1. Cs8N2BrCl in F-43m: PBE0 (remark: doubtful: it includes the strain energy of another functional's geometry) alloy formation enthalpy from the P-43m parent compounds Cs4NBr and Cs4NCl 1.644 meV per atom